According to r2SCAN ΔSCF on r2SCAN+rVV10 geometries, a surface Ru atom (bonded to 9 Ru, and to F of the adsorbate; 1.2 Å below the adsorbate-free surface's top heavy atom) beside adsorbed atomic F on (2×2)-O_hcp/Ru(0001) at θ_O = 0.25 (areal coverage of 0.99 per square nanometer) (remark: its lab check passed, but had no case like this) has a BE(Ru 3d5/2) relative to the Fermi edge with single-line experimental calibration of 280.02 eV, a Ru 3d5/2 binding energy shift relative to the substrate peak of 0.03 eV, a Ru 3d5/2 BE shift from the substrate line (initial-state part only) of 0.12 eV and a final-state term of ΔE_B(Ru 3d5/2) relative to the substrate peak of -0.09 eV.
According to RPBE ΔSCF on r2SCAN+rVV10 geometries, a surface Ru atom (bonded to 6 Al and 4 Ru, and to Si and Cl of the adsorbate; 0.2 Å above the adsorbate-free surface's top heavy atom; one of 2 alike) beside reacted SiMe2Cl2 (split into C2H6Si (on Ru) and 2 × Cl (on Al and Ru)) on pristine RuAl(110) (areal coverage of 1.00 per square nanometer) (remark: its lab check passed, but had no case like this; its calibration, in a metal, may not carry over; other products may be lower) has a BE(Ru 3d5/2) relative to the Fermi edge with single-line experimental calibration of 278.98 eV.